Calculated properties

HSE06+D3(BJ) gives Cu2VS4 (P-42m) (+2.4% biaxial strain in the (001) plane, other dimensions held) a frequency of the lowest Γ-point optical mode (negative values denote imaginary frequencies) of 73.74 cm⁻¹.

DFT-PBEsol gives Mg2Hg3Se3Te2 (R3m) (+3% biaxial strain in the (0001) plane) a frequency of the lowest Γ-point optical mode (negative values denote imaginary frequencies) of 17.12 cm⁻¹.

DFT-PBEsol predicts that rhombohedral BaCa₈As₆ (R-3) (constrained to the BaSr₈As₆ lattice) has a frequency of the lowest Γ-point optical mode (negative values denote imaginary frequencies) of 30.96 cm⁻¹.

rVV10 predicts that monoclinic In₂Ga₂SSe₃ (Pm) (-3% biaxial strain parallel to (001), zero out-of-plane strain) has a frequency of the lowest Γ-point optical mode (negative values denote imaginary frequencies) of 45.97 cm⁻¹.

DFT-r2SCAN predicts that tetragonal ZrSc₇Bi₄ (I-42m) (constrained to the ZrSc₇Sb₄ lattice) has a frequency of the lowest Γ-point optical mode (negative values denote imaginary frequencies) of 63.25 cm⁻¹.

PET-OMAD-S (machine-learned potential) predicts that tetragonal AgCd₂GaSe₄ (I-42m) has a frequency of the lowest Γ-point optical mode (negative values denote imaginary frequencies) of 38.12 cm⁻¹.

DFT-HSE06 predicts that monoclinic CsRbLi₂TiSe₄ (P2) has a frequency of the lowest Γ-point optical mode (negative values denote imaginary frequencies) of 19.29 cm⁻¹.

PET-MAD-S 1.6+D3(BJ) (machine-learned potential) predicts that In2Ga2S3Se (P3m1) (at 4.5 GPa) has a frequency of the lowest Γ-point optical mode (negative values denote imaginary frequencies) of 31.27 cm⁻¹.

DFT-PBEsol gives hexagonal barium disilicide (P6/mmm) a frequency of the lowest Γ-point optical mode (negative values denote imaginary frequencies) of -80.82 cm⁻¹.

DFT-PBEsol predicts that hexagonal ScPt₂Al₃ (P6/mmm) has a frequency of the lowest Γ-point optical mode (negative values denote imaginary frequencies) of -62.50 cm⁻¹.

DFT-r2SCAN gives tetragonal GeSi₃ (I-42d) ([100] axis strained by +3%, remaining dimensions unchanged) a frequency of the lowest Γ-point optical mode (negative values denote imaginary frequencies) of 126.1 cm⁻¹.

DFT-r2SCAN predicts that tetragonal Mg₂SSe (P-4m2) has a frequency of the lowest Γ-point optical mode (negative values denote imaginary frequencies) of 108.7 cm⁻¹, a mean phonon thermal conductivity κph at a temperature of 300 K of 20.85 W/(m·K), an in-plane (⊥ c) lattice thermal conductivity at 300 K of 22.42 W/(m·K), a κL along the c axis at 300 K of 17.71 W/(m·K) and a mean κ_lat of the monoisotopic crystal at T = 300 K of 22.34 W/(m·K).